First-principles data

Li2CaI4 (P4122, no. 91) / r²SCAN+rVV10 / volume: 34.5 Å³ per atom
AlSiCN (Pmc21, no. 26) / r2SCAN meta-GGA / volume: 10.4 Å³ per atom